DFT results

| Crystal | Symmetry | Case | Method | Remark | Result |
|---|---|---|---|---|---|
| ZrTe5 | Cmcm | Pd substituting for Zr, 25% Pd | r²SCAN+rVV10 | - | lattice constant a 4.022 Å; lattice constant b 14.93 Å; lattice constant c 13.34 Å; mean distance from the doped site to its 8 nearest neighbours 3.015 Å; change in volume per atom -1.560 % |
| LaNiGa | P6_3/mmc | - | DFT-r2SCAN | - | lattice constant a 4.267 Å; lattice constant c 8.108 Å |
| Ba2V3O9 | P2_1 | Sr atom occupying a Ba lattice site (10-fold site), on 1 of 4 sublattice sites | DFT-r2SCAN | - | lattice constant a 8.226 Å; lattice constant b 5.891 Å; lattice constant c 9.216 Å; mean distance from the doped site to its 10 nearest neighbours 2.795 Å; change in volume per atom -2.223 % |
| ScMn6Ge6 | P6/mmm | As atom occupying a Ge lattice site (site 3 of 3), on 1 of 18 sublattice sites | DFT-r2SCAN | - | lattice constant a 5.102 Å; lattice constant c 8.134 Å; mean distance from the doped site to its 8 nearest neighbours 2.654 Å; change in volume per atom 0.069 % |
| CaBi2TiO6 | R3 | - | DFT-r2SCAN | - | lattice constant a 5.799 Å; lattice constant c 14.52 Å |
| Au4In3Sn3 | P3m1 | Pt substituting for Au (site 4 of 4), 8.33% Pt | DFT-r2SCAN | - | lattice constant a 4.508 Å; lattice constant c 13.31 Å; mean distance from the doped site to its 8 nearest neighbours 2.790 Å; change in volume per atom -1.006 % |
| ZrSn3Se8 | P-1 | Cr atom occupying a Sn lattice site (site 1 of 2), on 1 of 6 sublattice sites | r²SCAN+rVV10 | - | lattice constant a 3.800 Å; lattice constant b 6.642 Å; lattice constant c 12.55 Å; mean distance from the doped site to its 6 nearest neighbours 2.563 Å; change in volume per atom -3.676 % |
| Au2Ag7Sn3 | Amm2 | Al atom occupying a Sn lattice site (next to 6 Ag and 6 Sn), on 1 of 9 sublattice sites | DFT-r2SCAN | - | lattice constant a 9.585 Å; lattice constant b 3.038 Å; lattice constant c 15.82 Å; mean distance from the doped site to its 12 nearest neighbours 3.001 Å; change in volume per atom -1.577 % |
| La2NiTiO6 | R-3 | - | DFT-r2SCAN | not the ground state | lattice constant a 5.585 Å; lattice constant c 13.36 Å |
| VWGeSi3 | Amm2 | Mo atom occupying a W lattice site, on 1 of 6 sublattice sites | DFT-r2SCAN | - | lattice constant a 4.521 Å; lattice constant b 4.536 Å; lattice constant c 7.884 Å; mean distance from the doped site to its 10 nearest neighbours 2.613 Å; change in volume per atom -0.040 % |
| LaYTl2S4 | P2/m | As substituting for S (next to 2 La, 3 Tl and 1 Y), 1 in 16 | DFT-r2SCAN | - | lattice constant a 7.220 Å; lattice constant b 4.158 Å; lattice constant c 7.816 Å; mean distance from the doped site to its 6 nearest neighbours 3.029 Å; change in volume per atom 0.255 % |
| MgCu2GeSe4 | I-42m | - | DFT-r2SCAN | - | lattice constant a 5.720 Å; lattice constant c 11.06 Å |